{"formula": "tetragonal BaPdIn3", "sg": "I4mm, no. 107", "xc": "r²SCAN", "D(E_F) [per eV per atom]": 0.49}